Simulation summary

With PBE, we obtain for the (110) surface of Hf2CN (#123) (film 9.2 angstroms in thickness) a mean nearest-neighbour distance of 2.218 Å, a geometric slab thickness excluding atomic radii of 7.033 Å and a shortest interatomic distance of 2.127 Å.
With PBEsol, we obtain for the (100) surface of CsTlP2S6 (#44) (film 7.1 angstroms in thickness) a mean nearest-neighbour distance of 2.281 Å, a geometric slab thickness excluding atomic radii of 6.492 Å and a shortest interatomic distance of 1.965 Å.
Calculations on the (010) surface of ordered Cd0.2Hg0.8Se0.8Te0.2 (#44) (film 6.7 angstroms in thickness) with PBE yield a mean nearest-neighbour distance of 2.673 Å, a geometric slab thickness excluding atomic radii of 5.031 Å and a shortest interatomic distance of 2.632 Å.
With PBEsol, we obtain for the (100) surface of KIn2Ga2 (#139) (film 9.2 angstroms in thickness) a mean nearest-neighbour distance of 2.849 Å, a geometric slab thickness excluding atomic radii of 7.484 Å and a shortest interatomic distance of 2.541 Å.
With PBEsol, we obtain for the (11-20) surface of CuPt-ordered In0.5Ga0.5Sb (#160) (film 8.9 angstroms in thickness) a mean nearest-neighbour distance of 2.686 Å, a geometric slab thickness excluding atomic radii of 7.623 Å and a shortest interatomic distance of 2.636 Å.
Calculations on the (0001) surface of β-Si3N4 (film 5.9 angstroms in thickness) with PBE yield a mean nearest-neighbour distance of 1.669 Å, a geometric slab thickness excluding atomic radii of 4.851 Å and a shortest interatomic distance of 1.616 Å.
Calculations on the (001) surface of B1 ZnO (film 10.8 angstroms in thickness) with PBE yield a mean nearest-neighbour distance of 2.150 Å, a geometric slab thickness excluding atomic radii of 8.678 Å and a shortest interatomic distance of 2.131 Å.
Calculations on the (010) surface of Al6As4SbP (#8) (film 18.4 angstroms in thickness) with PBE yield a mean nearest-neighbour distance of 2.455 Å, a geometric slab thickness excluding atomic radii of 16.89 Å and a shortest interatomic distance of 2.393 Å.
With r2SCAN, we obtain for the (11-20) surface of AlBSb2 (#160) (film 4.0 angstroms in thickness) a mean nearest-neighbour distance of 2.312 Å, a geometric slab thickness excluding atomic radii of 2.933 Å and a shortest interatomic distance of 2.189 Å.
With PBEsol, we obtain for the (11-20) surface of BaCa2S3 (#164) (film 6.2 angstroms in thickness) a mean nearest-neighbour distance of 2.824 Å, a geometric slab thickness excluding atomic radii of 4.467 Å and a shortest interatomic distance of 2.720 Å.
Calculations on the (100) surface of ordered Cs0.5Na1.5O (#12) (film 13.4 angstroms in thickness) with PBEsol yield a mean nearest-neighbour distance of 2.365 Å, a geometric slab thickness excluding atomic radii of 11.35 Å and a shortest interatomic distance of 2.254 Å.
With PBEsol, we obtain for a (001) surface slab of Si2C3 (roughly 8 Å in thickness, outermost Si sites occupied by Ge) a mean nearest-neighbour distance of 1.660 Å, a distance between the outermost atomic planes of 8.704 Å and a distance from a substituted site to the nearest host atom in the film of 2.234 Å.
Calculations on the (11-20) surface of PdNi (#166) (film 4.0 angstroms in thickness) with PBE yield a mean nearest-neighbour distance of 2.498 Å, a geometric slab thickness excluding atomic radii of 2.707 Å and a shortest interatomic distance of 2.297 Å.
Calculations on the (11-20) surface of CoCuSbAs (#156) (film 7.6 angstroms in thickness) with PBEsol yield a mean nearest-neighbour distance of 2.364 Å, a geometric slab thickness excluding atomic radii of 6.413 Å and a shortest interatomic distance of 2.260 Å.
Calculations on the (100) surface of RuNiSnSi (#31) (film 7.4 angstroms in thickness) with PBE yield a mean nearest-neighbour distance of 2.354 Å, a geometric slab thickness excluding atomic radii of 5.459 Å and a shortest interatomic distance of 2.247 Å.
Calculations on the (10-10) surface of CrFe2 (#164) (film 6.9 angstroms in thickness) with PBEsol yield a mean nearest-neighbour distance of 2.348 Å, a geometric slab thickness excluding atomic radii of 5.538 Å and a shortest interatomic distance of 2.331 Å.